Compound & Symmetry & Functional & Hyperbolic window width [eV] & Average interband ε₂ between 800 and 2500 nm \\
\hline
BaRhPdBi$_2$ & No. 11 & r²SCAN+rVV10 & 0.00 & 31 \\
Ca$_2$Ir$_7$Al$_{12}$ & No. 174 & r²SCAN & 0.00 & 34 \\
Y$_3$RhZn$_2$ & No. 65 & r²SCAN & 0.00 & 35 \\
WCoP$_2$ & No. 194 & r²SCAN & 0.00 & 16 \\
Mg$_5$Al$_2$Sn & No. 140 & r²SCAN & 0.00 & 62 \\
Cs$_3$Cu$_2$CdBr$_9$ & No. 164 & r²SCAN+U+rVV10 & 0.00 & 4.9 \\
Sn2AsP & R-3m & r²SCAN & 0.00 & 3.2 \\
BaCa4Au5 & P4/mmm & r²SCAN & 0.00 & 17 \\
In7GaSn4 & C2/m & r²SCAN & 0.00 & 81 \\
Ni$_4$GaGe$_3$ & No. 8 & r²SCAN & 0.00 & 27 \\
Pd$_5$Pt$_4$Si$_4$ & No. 87 & r²SCAN & 0.00 & 40 \\
AuGeSe$_3$ & No. 12 & r²SCAN+rVV10 & 0.33 & 2.1 \\
Ru$_3$RhAl$_4$ & No. 139 & r²SCAN & 0.00 & 10 \\
Nb$_{14}$MoIr & No. 123 & r²SCAN & 0.00 & 38 \\
Ba$_2$AgAl & No. 160 & r²SCAN+rVV10 & 0.00 & 30 \\
ZrCoCu & Cmcm & r²SCAN & 0.00 & 39 \\
PtCuSb & Cmce & r²SCAN & 0.00 & 54 \\
Y3Rh4Zn & P4/mmm & r²SCAN & 0.00 & 36 \\
YHf$_3$Rh$_4$ & No. 166 & r²SCAN & 0.00 & 44 \\
PdTeI & No. 131 & r²SCAN+rVV10 & 1.01 & 6.3 \\
Ti$_2$RhPd & No. 123 & r²SCAN & 0.00 & 36 \\
Zr$_2$NbPt & No. 40 & r²SCAN & 0.00 & 55 \\
Nb3Au & Cmmm & r²SCAN & 0.00 & 57 \\
Y$_4$MgCu$_3$ & No. 47 & r²SCAN & 0.00 & 34 \\